We ran r2SCAN+rVV10 on Sn3S4TeSe [P3m1] (remark: doubtful: it includes the strain energy of another functional's geometry) and found that its energy relative to the composition-weighted average of Sn3S4Se2 and Sn3S4Te2 in their P3m1 forms is 0.703 meV atom⁻¹.